First-principles data

Task: estimate the PBE0-D3(BJ)//ωB97X-D3(BJ) result for gaseous RhOF (name: fluorooxorhodium) (remark: the singlet is spin-contaminated, so the true gap is probably about twice this).
Answer: singlet energy relative to the triplet (without ZPE) 0.19 eV

Q: What does r²SCAN give for an In atom (bonded to 5 O; 2.72 Å from the defect) at an O vacancy holding two H (charge +2; as one H on metal and a hydroxyl; the missing O was bonded to 3 In and 1 Zn; nearest metals Zn at 1.9 Å, In at 2.1 Å, In at 2.2 Å, In at 2.4 Å and In at 3.6 Å) in amorphous phase of In-Ga-Zn-O with 4:1:1 cation stoichiometry (remark: not checked against measurements; a learned potential made the glass; without the cell's charged background, about 0.2 eV higher per unit of positive charge; with the core hole its sign may differ)?
A: The In 1s XPS binding energy shift (initial-state approximation) referenced to the mean of all In sites in the defect-free film is 0.07 eV and the In 1s binding energy shift without final-state effects, relative to the same atom in the absence of the defect is 0.19 eV.

Q: What does CCSD(T)//PBE0-D3(BJ) give for the gas-phase reaction Hf(OMe)4(OH2) → Hf(OMe)4 + H2O (remark: not checked against measurements)?
A: The ΔH_diss(298 K) of the bond is 42.5 kJ mol⁻¹.

Task: estimate the PBEsol on HSE06 geometries result for Si on Ga's site next to a vacancy of Zn in InGaZnO4 (P2/m) (Ga and Zn ordered in rows, charge 0, spin 1/2, about C1 symmetry, nucleus: Ga with 4 O at 1.83 to 1.88 Å, 2.45 Å from the atom with the most spin) (remark: this charge is never the stable one).
Answer: C_Q(⁶⁹Ga) -16.0 MHz and atomic spin population (Voronoi partitioning) -0.003 electrons

Q: What does rev-vdW-DF2//r2SCAN+rVV10 give for the removal of one surface atom as AlF3(g) on AlN(10-10), with one NH2 on each top Al and one H on each top N, after replacing 6.5 NH2 per nm² by F (0.93 nm² cell) (remark: not checked against measurements; an upper bound)?
A: The E_removal (easiest site found, any ligands from the surface) is 7.23 eV.

Q: What does r2SCAN ΔSCF on r2SCAN+rVV10 geometries give for a Cl atom (bonded to Al; accepting an H bond from O) of intact adsorbed AlMe2Cl on OH-covered 4H-SiC (0001) face (one OH per topmost silicon atom) (coverage = 1.02/nm2) (remark: not checked against measurements; an idealized termination)?
A: The core-level Cl 2p3/2 binding-energy shift (relative to Cl bonded to Al in gaseous AlMe2Cl) is -2.12 eV, the initial-state part of the Cl 2p3/2 shift (relative to Cl bonded to Al in gaseous AlMe2Cl) is -0.89 eV and the final-state (screening) part of the Cl 2p3/2 shift (relative to Cl bonded to Al in gaseous AlMe2Cl) is -1.23 eV.

Q: What does r2SCAN+rVV10//rev-vdW-DF2 give for solid Sn(C10H22Se2)Cl4 (C10H22Se2 has SMILES CCCC[Se]CC[Se]CCCC) (2 formula units per primitive cell of the C2/c molecular crystal) (remark: the same calculation in rev-vdW-DF2 missed its lab check on differences between like compounds)?
A: The static sublimation energy without vibrational contributions is 187.2 kJ mol⁻¹ and the heat of sublimation at 298 K is 182.9 kJ mol⁻¹.

Q: What does r²SCAN give for Cl_N in InAl₇N₈ (Cm) (ordered compound, not a random alloy, Wyckoff site 2a, 4 × Al at d_avg = 1.94 Å)?
A: The net atomic charge of Cl from Bader analysis, defect charge state +2 is -0.97 e.

Q: What does rev-vdW-DF2//r2SCAN+rVV10 give for the reaction N-SiH2Cl* + N2H4 → N-SiH2(NHNH2)* + HCl (co-reactant's ligand exchange; following N-H* + SiH2Cl2 → N-SiH2Cl* + HCl; the grafted Si is bonded to one NH of the surface) on NH₂/NH-terminated β-Si₃N₄(0001) (6.0 NH₂ nm⁻², 6.0 NH nm⁻²) (periodic surface cell, 1.50 nm²) (remark: r2SCAN+rVV10 missed its lab check on barriers)?
A: The E_a (relative to the adsorbed state) is 0.45 eV and the E_TS − E(separated reactants) is 0.08 eV.

Task: estimate the DD-r2SCAN result for Nb_Si in alpha-quartz SiO₂ (M_tot = 1 μ_B at q = 0, M_tot = 2 μ_B at q = -1).
Answer: charge-state transition level (0/-1) referenced to the VBM 8.25 eV and charge-state transition level (0/-1) under the CBM 2.33 eV

Task: estimate the ωB97M-V//r2SCAN+rVV10 result for PH3 adsorbed on fluorinated bixbyite Y2O3(111), with 3.1 bridging F per nm² (coverage 0.52 per nm², intact) (remark: not checked against measurements).
Answer: E_ads (negative for stable adsorption) -0.58 eV

Q: What does scalar-relativistic ωB97M-V give for a two-atom system of uncharged Kr and Rh in free space (lowest electronic state found, relative to the separated-atom limit) (remark: not checked against measurements)?
A: The two-body interaction energy at 0.7 Å separation is 787.7 eV, the two-body interaction energy at 0.8 Å separation is 488.6 eV, the two-body interaction energy at 0.9 Å separation is 303.6 eV, the two-body interaction energy at 1 Å separation is 188.1 eV, the two-body interaction energy at 1.1 Å separation is 118.1 eV and the two-body interaction energy at 1.2 Å separation is 75.28 eV.